DFT-r2SCAN run on Ta2V3Mn intermetallic (No. 194) finished: ΔHf = -0.2 eV per atom
r2SCAN+U run on V6O7F5 (No. 1) finished: ΔHf = -2.8 eV per atom